* ZnRb2GeSe4 (I-42m): r2SCAN+rVV10 E_form -1.0 eV per atom
* Ca2CrOsO6 (P21/c), transition: Curie: r2SCAN+rVV10 fit to orders, mean field mean-field TC from exchange constants fitted to the energies of magnetic configurations 638 K
* barium actinium bismuth oxide (Ba2AcBiO6) (Fm-3m): r²SCAN mass per unit volume 7.41 g/cm^3, energy above the convex hull of competing phases 50 meV atom⁻¹, energy of cohesion 5.20 eV per atom
* AlP2O5N (Fmm2): DD-r2SCANH DD-r2SCANH minimum direct gap minus fundamental gap 0.03 eV
* HfTi2Ni9 intermetallic (R3m): r²SCAN E_form -0.5 eV per atom
* TiTc2O6 (P-31m): r²SCAN maximum on-site magnetic moment 1.32 μ_B, volume magnetization μ0M 0.00 T, energy change from FM to the most stable non-FM ordering -148 meV per magnetic atom
* indium protactinium fluoride (InPaF6) (R-3m): r²SCAN r2SCAN high-frequency relative permittivity 2.68
* zinc technetium oxide (Zn2TcO4) (Imm2): HSE bandgap calculated with the HSE06 hybrid functional 2.83 eV
* KSiBO4 (Cm): r²SCAN r2SCAN high-frequency relative permittivity 2.54
* osmium rhenium oxide (Os2ReO6) (P4_2/mnm): GGA-PBEsol E_form -1.1 eV per atom
* Mg2In2Pb intermetallic (I4/mmm): r²SCAN E_form -0.1 eV per atom
* TiNbO4 (I-4m2): r²SCAN E_form -3.0 eV per atom
* manganese hafnium oxide (MnHfO3) (R3c), double counting: following, kelvin: 600: PBEsol+DMFT at 600 K, paramagnetic paramagnetic DFT+DMFT gap 4.7 eV, largest long-lived local moment along one axis in paramagnetic DMFT 4.8 μ_B, largest DMFT instantaneous local moment m_inst along the spin quantisation axis 4.85 μ_B
* cobalt ruthenium phosphide (CoRuP) (P-62m): r2SCAN+rVV10 mass per unit volume 9.16 g/cm^3, energy above the convex hull of competing phases 38 meV atom⁻¹, energy of cohesion 5.55 eV per atom, N(EF) 0.59 per eV per atom
* lanthanum mercury fluoride (LaHg2F7) (Immm): r²SCAN E_form -2.7 eV per atom
* Mg4Ni3O7H2F2 (P3m1): r2SCAN+U mass per unit volume 4.11 g/cm^3, energy above the convex hull of competing phases 33 meV atom⁻¹